Calculated properties

Q: What does transition-state theory on optB88-vdW//r2SCAN+rVV10 give for MoCl5 adsorbed on a full inhibitor layer of trimethoxy(propyl)silane (bound by Si(nPr)(OMe)3 + H* → SiC5H13O2* + CH4O; 2.8 per nm²) on amorphous SiO2 with 4.1 OH per nm² (1.45 nm² cell) (remark: not checked against measurements; one patch of a glass that a learned potential made; the slab has a lower form; with estimated vibrations)?
A: The log10[k_des,mol (s⁻¹)] at 250 °C is 11.4 and the log10[k_des,mol (s⁻¹)] at 400 °C is 12.6.

Task: estimate the transition-state theory on r2SCAN+rVV10 result for dichlorobis(cyclopentadienyl)hafnium adsorbed on a full inhibitor layer of (dimethylamino)trimethylsilane (bound by SiMe3(NMe2) → SiC5H14N* + ½ H2; 1.9 per nm²) on bare Ru(0001) (1.57 nm² cell) (remark: not checked against measurements; with estimated vibrations).
Answer: log10[k_des,mol (s⁻¹)] at 150 °C 12.2

Task: estimate the transition-state theory on optB88-vdW//r2SCAN+rVV10 result for tricarbonyl(cycloheptatriene)molybdenum adsorbed on a full inhibitor layer of acetic acid (bound by AcOH → C2H3O2* + ½ H2; 7.4 per nm²), less one molecule per cell, on clean W(110) (A = 1.48 nm² per cell) (remark: not checked against measurements; with estimated vibrations).
Answer: log10[k_des,mol (s⁻¹)] at 150 °C 11.5 and log10[k_des,mol (s⁻¹)] at 250 °C 12.8

Task: estimate the transition-state theory on optB88-vdW//r2SCAN+rVV10 result for bis(ethylcyclopentadienyl)ruthenium adsorbed on a full inhibitor layer of butylphosphonic acid (bound by BuPO3H2 → PC4H10O3* + ½ H2; 5.4 per nm²), less one molecule per cell, on clean Cu(111) (A = 1.48 nm² per cell) (remark: not checked against measurements; the reference layer relaxed to a lower form; with estimated vibrations).
Answer: log10[k_des,mol (s⁻¹)] at 150 °C 11.3 and log10[k_des,mol (s⁻¹)] at 250 °C 12.7